DFT results

Pt₂Ni (Pnma)
functional: r²SCAN
Bader volume averaged over Ni sites: 9.9 Å³
Bader volume averaged over Pt sites: 16.1 Å³

monoclinic potassium hexachlorotellurate
functional: r²SCAN+rVV10
potassium electric field gradient (Vzz): 0.53 ×10²¹ V/m²
ηQ(K): 0.89
magnitude of e²qQ/h at the K site: 0.779 MHz
highest ν_NQR(K): 0.438 MHz
tellurium electric field gradient (Vzz): -1.26 ×10²¹ V/m²
ηQ(Te): 0.19

AgPt₄Ca₂Si₃ (P4̄m2)
functional: r²SCAN
Pt 5d orbital occupancy per atom: 9.1
centre of gravity of the occupied Pt 5d states with respect to the Fermi energy: -3.99 eV
Ag 4d orbital occupancy per atom: 9.8
centre of gravity of the occupied Ag 4d states with respect to the Fermi energy: -5.09 eV
Si 3p orbital occupancy per atom: 3.1
centre of gravity of the occupied Si 3p states with respect to the Fermi energy: -4.06 eV

Ag₅Mg₄ (Immm)
functional: r²SCAN
bare Drude plasma energy: 7.35 eV
smallest principal Drude plasma energy ħω_p: 7.24 eV
energy of the lowest-lying plasmon: 7.86 eV
localized surface plasmon resonance quality factor −ε1/ε2 at 633 nm: 1.3
percentage of solar radiation absorbed by an opaque slab: 19 %
visible light transmission (VLT) through a 10 nm film: 31 %

ScCuRaS₃ (Cmcm)
functional: r²SCAN shifted to the HSE06 gap
a-axis refractive index at 589 nm: 2.79
refractive index n along [010] at λ = 589 nm: 2.62
real part of the refractive index for E ∥ c at 589 nm: 2.83

NiCa₂As₂ (C2/m)
functional: r²SCAN
interband ε2 at 3 eV: 7.0
interband ε2 at 5 eV: 7.0

Ag₂KGeF₈ (P1̄)
functional: r²SCAN
magnetic moment: 0.00 μ_B/atom

TmCu2Si2 (I4/mmm)
functional: r²SCAN
lightness in the CIE L*a*b* color space: 75
colour parameter a*: 6
CIELAB b*: 2
CIELAB chroma: 7